First-principles data

Task: estimate the GGA-PBEsol result for CaCu4Cd intermetallic in No. 216.
Answer: Poisson's ratio (Hill average) 0.324, longitudinal speed of sound in a polycrystal 4.480 km/s, transverse speed of sound in a polycrystal 2.289 km/s and elastic Debye temperature 309.2 K

Q: What does r²SCAN give for B5P3Sb2 in No. 160 (+3% (0001) biaxial strain)?
A: The strain normal to the (0001) plane is -0.631 %.

Q: What does r²SCAN give for Na3Ba2CaP2Sb in No. 38?
A: The hole mass (harmonic mean over directions) is 0.449 m_e, the highest zone-centre vibration of the computed cell is 221.3 cm⁻¹ and the energy of mixing from Na3Ba3P2Sb and Na3Ca3P2Sb in the P-62m structure is 8.589 meV/atom.

Task: estimate the r²SCAN result for Ba2SrH3O3Br3 in No. 146.
Answer: hole mass (harmonic mean over directions) 1.364 m_e, highest zone-centre vibration of the computed cell 3738 cm⁻¹ and energy of mixing from SrHOBr and BaHOBr in the P3m1 structure -2.698 meV/atom

Task: estimate the GGA-PBEsol result for In4Al2NAs5 in Pm (on the lattice of In4Al2NP5) (remark: without LO-TO splitting).
Answer: highest zone-center phonon 536 cm-1

Q: What does r2SCAN+D3(BJ) give for CsTaOBrF3 in No. 1 (remark: doubtful)?
A: The electron effective mass is 1.68 m_e.

Task: estimate the GGA-PBEsol result for zinc-blende InP in F-43m.
Answer: mean lattice thermal conductivity at 300 K 66.93 W/(m K) and mean lattice thermal conductivity at 300 K with a single isotope of each element 67.67 W/(m K)
In experiments on it, the thermal conductivity is 0.7 W/(cm K) (zincblende, 300 K).

Q: What does MACE-MPA-0 (machine-learned potential) give for HfTaAg intermetallic in No. 129?
A: The lowest optical phonon at the zone centre (negative if imaginary) is 64.14 cm⁻¹.